{"formula": "tetragonal MgRh₅P", "sg": "No. 123", "case": "using the MgPt₅P cell parameters", "xc": "DFT-PBEsol", "DOS near EF (about ±0.2 eV) [states/eV per atom]": 1.140}
{"formula": "tetragonal ErPdAs₂", "sg": "No. 129", "xc": "DFT-PBEsol", "remark": "not the ground state", "DOS near EF (about ±0.2 eV) [states/eV per atom]": 2.301, "spin polarisation in the vicinity of the Fermi level [%]": -71.21, "largest local magnetic moment (spin contribution) [μB]": 2.542}